Calculated properties

Within DD-PBE0 on HSE06 geometries, a vanadium interstitial defect in elemental silicon-I (charge +2, spin 3/2, about Td symmetry, nucleus: Si with 4 Si at 2.35 to 2.36 Å, 6.09 Å from the atom with the most spin, mean of 24 alike) is found to have a local spin population from Voronoi analysis of 0.003 electrons.